First-principles data

With HSE06 on r²SCAN geometries, we obtain for a Ga atom (with a share of the trapped electrons; neighbours O at 1.86, 1.87 and 1.89 Å; nearest metal Zn at 2.50 Å; 1.62 Å from the defect) at an O vacancy (charge 0; the missing O was bonded to 2 In, 1 Ga and 1 Zn; nearest metals Zn at 1.5 Å, Ga at 1.6 Å, In at 2.3 Å, In at 2.6 Å and Zn at 3.8 Å) in amorphous InGaZnO4 of low density (5.53 g/cm³) (remark: such values missed their lab check; a learned potential made the glass; the sign means little, as η is near 1) a quadrupole coupling C_Q of ⁷¹Ga of -3.8 MHz and a field-gradient asymmetry η of 0.86.